Computed values

When sulfur diffusion along the Σ11 (113)[1-10] symmetric tilt grain boundary in face-centered cubic rhodium is calculated with r²SCAN (remark: this method missed its lab check), the [1-10] diffusion activation energy, migration plus any defect formation is 1.80 eV, the [33-2] diffusion activation energy, migration plus any defect formation is 2.14 eV, the activation energy in the easiest direction minus the bulk value is -0.37 eV and the activation enthalpy of s·δ·Dgb relative to volume diffusion, lowest-energy direction is -1.00 eV. When Re migration along the Σ5 (210)[001] symmetric tilt grain boundary in fcc Ir is calculated with r²SCAN (remark: this method missed its lab check), the [001] diffusion activation energy, migration plus any defect formation is 3.22 eV and the [1-20] diffusion activation energy, migration plus any defect formation is 3.27 eV.